formula & system & theory & remark & thermodynamic energy threshold E_thr at 0 K [eV] \\
\hline
the gas-phase dissociative ionization e⁻ + MgH(OH) → MgH + OH⁺ + 2 e⁻ & - & r2SCAN-D4//ωB97X-D3(BJ) & not checked against measurements & 17.54 \\
dissociative electron capture by gaseous BO2 to give BO + O⁻ & - & B2GP-PLYP-D3(BJ)//ωB97X-D3(BJ) & not checked against measurements & 4.03 \\
gas-phase ion-pair formation e⁻ + ZrCl(NMe2) → Zr(NMe2)⁺ (rearranged) + Cl⁻ + e⁻ & - & ωB97M-V//ωB97X-D3(BJ) & not checked against measurements; a ground state's spin is unsure & 7.33 \\
the gas-phase dissociative ionization e⁻ + NMe → N + CH3⁺ + 2 e⁻ & - & PBE0-D3(BJ)//ωB97X-D3(BJ) & not checked against measurements & 13.32 \\
gas-phase dissociative ionization e⁻ + InEt(hmds) → In(hmds)⁺ + C2H5 + 2 e⁻ & hmds: bis(trimethylsilyl)amido & ωB97M-V//ωB97X-D3(BJ) & not checked against measurements & 8.19 \\
gas-phase dissociative electron attachment e⁻ + ZrCl4(OMe2) → ZrCl4⁻ + Me2O & - & PBE0-D3(BJ)//ωB97X-D3(BJ) & not checked against measurements & -0.90 \\
the gas-phase dissociative electron attachment e⁻ + AlH(iPr) → AlH + iPr⁻ & - & PBE0-D3(BJ)//ωB97X-D3(BJ) & not checked against measurements & 1.99 \\
dissociative electron capture by gaseous LaI2(OH) to give LaI(OH) + I⁻ & - & ωB97M-V//ωB97X-D3(BJ) & not checked against measurements & 1.02 \\